Computed values

## 2H-molybdenum disulfide (space group No. 194), neutral missing sulfur atom, molybdenum-rich, 24 atoms/cell
DFT (LDA) results
remark: doubtful: it includes the strain energy of another functional's geometry
formation energy: 1.8 eV

## SSeTe2W2 (space group No. 156), neutral missing selenium atom, 24-site supercell, all Δμ = 0 relative to the elemental phases
PET-MAD-S 1.6 (machine-learned potential) results
remark: doubtful: it includes the strain energy of another functional's geometry
formation energy: 3.4 eV